First-principles data

Crystal & Symmetry & Method & Result & expt. \\
\hline
ScGaN2 & P3m1 & PBE & ρ$_{calc}$ 5.556 g/cc; mean NN distance 2.190 Å; unit-cell edge length a 3.133 Å; cell length c 15.05 Å; mean Ga-site bond distance (CN = 6) 2.175 Å & - \\
cubic CdHfO$_3$ & - & r²SCAN & ρ$_{calc}$ 8.418 g/cc; unit-cell edge length a 4.059 Å & - \\
TiO$_2$ & No. 227 & PBE & ρ$_{calc}$ 1.788 g/cc; mean NN distance 1.819 Å; unit-cell edge length a 8.404 Å; mean Ti-site bond distance (CN = 4) 1.819 Å & TiO2 (rutile, P42/mnm): density = 4.23 g/cm³ (from specific gravity) \\
Bi$_2$STe$_2$ & No. 8 & r2SCAN+D3(BJ) & ρ$_{calc}$ 7.275 g/cc; mean NN distance 2.812 Å; unit-cell edge length a 15.38 Å; unit-cell parameter b 4.178 Å; cell length c 10.04 Å; conventional unit cell angle β 93.14 deg & Bi2STe2 (tetradymite, R-3m): density = 7.237 g/cm³ (natural mineral) \\